Computed values

BeCuS2 (space group P-4m2) | DFT (r2SCAN) (remark: doubtful: the cell and its end members may not have kept one structure) | mixing energy relative to BeS and CuS in the F4̄3m structure: 57.80 meV atom⁻¹
Be₃CuS₄ (space group P4̄3m) | DFT (LDA) (remark: doubtful: it includes the strain energy of another functional's geometry) | mixing energy relative to BeS and CuS in the F4̄3m structure: 73.11 meV atom⁻¹